(116) chalcopyrite ZnSiSb₂ surface
functional: r²SCAN+rVV10
surface energy: 0.76 J/m²

(221) cubic perovskite strontium cobaltite surface (space group Pm3̄m)
functional: r2SCAN
surface energy: 1.01 J/m²

Ra2GaSbS5 (space group Pnma), (100) surface
functional: r²SCAN+rVV10
surface energy: 0.48 J/m²

(213) chalcopyrite-type CuPN₂ surface
functional: r²SCAN+rVV10
remark: may be polar
surface energy: 1.89 J/m²

sodium borohydride (NaBH₄) (space group Pnma), (110) surface plane
functional: r2SCAN
surface energy: 0.20 J/m²

Ag2CdSiTeS3 (space group Cm), (001) surface
functional: r2SCAN
remark: may be polar
surface energy: 0.83 J/m²

(110) Ca₃SrO₄ surface (space group Pm3̄m)
functional: r2SCAN
surface energy: 1.07 J/m²

Co5GaS8 (space group F-43m), (111) surface
functional: r2SCAN
surface energy: 0.95 J/m²

(111̄) Sn₅Se₆ surface (space group C2/m)
functional: r²SCAN+rVV10
surface energy: 0.34 J/m²

(100) Cr₃Fe₃Li₄Sb₂O₁₆ surface (space group Cm)
functional: r²SCAN+U
surface energy: 0.99 J/m²

(310) Ga₄Cr surface (space group Im3̄m), no spin
functional: r2SCAN
surface energy: 1.73 J/m²

(001) Ti₂Ba₃O₆ surface (space group I4/mmm)
functional: r2SCAN
surface energy: 0.35 J/m²

(100) SrLi₂SiTe₄ surface (space group I4̄2m)
functional: r2SCAN
surface energy: 0.30 J/m²

(100) ZnSc₃N surface (space group Imma)
functional: r2SCAN
surface energy: 1.75 J/m²

niobium arsenide (NbAs) (space group I4₁md), (001) surface plane
functional: r2SCAN
surface energy: 2.12 J/m²

magnesium tetraphosphide (MgP₄) (space group P2₁/c), (102̄) surface plane
functional: r2SCAN
surface energy: 0.90 J/m²

(100) Cu₃Ta surface (space group Fm3̄m)
functional: r2SCAN
surface energy: 2.27 J/m²

(201) GeI₂Br₂ surface (space group C2/c)
functional: r²SCAN+rVV10
surface energy: 0.11 J/m²

(001) Al₉Co₃Y₂ surface (space group Cmcm), no spin
functional: r2SCAN
surface energy: 1.75 J/m²

(110) Bi₄Au₃La₃ surface (space group I4̄3d)
functional: r2SCAN
surface energy: 0.87 J/m²

Gd3InO6 (space group R-3), (12-32) surface
functional: r2SCAN
surface energy: 1.34 J/m²

(001) ZnNi₅Fe₄ surface (space group Pmmm)
functional: r2SCAN
surface energy: 1.96 J/m²

NiP3 (space group Im-3), (301) surface, no spin
functional: r2SCAN
surface energy: 0.98 J/m²

CsNaS (space group P4/nmm), (001) surface
functional: r2SCAN
surface energy: 0.14 J/m²